Calculated properties

We ran PBEsol on rescaled r2SCAN geometries on S at a vacancy trap on the Rh sublattice of RhSi (#62) (S with 4 Si and 1 Rh neighbors) (remark: not checked against measurements) and found that its Eb of interstitial S to the vacancy (no ZPE, Eb > 0 for attraction) is 3.57 eV and its zero-point-corrected vacancy binding energy E_bind of interstitial S (ZPE from r2SCAN, positive when binding is favorable) is 3.60 eV.
When S trapped at a vacancy of Si in IrSi (Pnma) (S next to 6 Ir and 2 Si) is calculated with RPBE on rescaled r2SCAN geometries (remark: not checked against measurements), the Eb of interstitial S to the vacancy (no ZPE, Eb > 0 for attraction) is 4.12 eV and the zero-point-corrected vacancy binding energy E_bind of interstitial S (ZPE from r2SCAN, positive when binding is favorable) is 4.15 eV.